With r2SCAN+rVV10, we obtain for Hf0.68Si0.32O1.405N0.396 glass (remark: a learned potential made the glass) an average Z*(Hf) of 4.76 e, an average Z*(N) of -2.78 e, an average Z*(O) of -2.31 e and an average Z*(Si) of 3.47 e.
Calculations on 71.2In2O3–19.8ZnO–9Al2O3 glass (mol%) with r2SCAN+rVV10 (remark: a learned potential made the glass) yield an average Z*(Al) of 2.85 e, an average Z*(In) of 3.24 e, an average Z*(O) of -2.13 e and an average Z*(Zn) of 2.12 e.
Calculations on 64.6ZnO–22.2Al2O3–4.4Ga2O3–8.9MgO glass (mol%) with r2SCAN+rVV10 (remark: a learned potential made the glass) yield an average Z*(Al) of 2.68 e, an average Z*(Ga) of 2.83 e, an average Z*(Mg) of 2.04 e, an average Z*(O) of -1.92 e and an average Z*(Zn) of 2.04 e.
With r2SCAN+rVV10, we obtain for Si0.8Mg0.2O0.257N1.029 glass (remark: a learned potential made the glass) an average Z*(Mg) of 2.11 e, an average Z*(N) of -2.40 e, an average Z*(O) of -2.03 e and an average Z*(Si) of 3.21 e.
With r2SCAN+rVV10, we obtain for amorphous Al56Si44 oxynitride with 5% N (remark: a learned potential made the glass) an average Z*(Al) of 2.76 e, an average Z*(N) of -2.01 e, an average Z*(O) of -1.74 e and an average Z*(Si) of 3.18 e.
With r2SCAN+rVV10, we obtain for 72SnO2–18WO3–10SiO2 glass (mol%) (remark: a learned potential made the glass) an average Z*(O) of -1.98 e, an average Z*(Si) of 3.34 e, an average Z*(Sn) of 4.20 e and an average Z*(W) of 5.41 e.
Calculations on amorphous Si77Ca23 oxynitride with 18% N with r2SCAN+rVV10 (remark: a learned potential made the glass) yield an average Z*(Ca) of 2.37 e, an average Z*(N) of -2.08 e, an average Z*(O) of -1.77 e and an average Z*(Si) of 3.14 e.
Calculations on 67Al2O3–33Sc2O3 glass (mol%) with r2SCAN+rVV10 (remark: a learned potential made the glass) yield an average Z*(Al) of 2.82 e, an average Z*(O) of -2.03 e and an average Z*(Sc) of 3.53 e.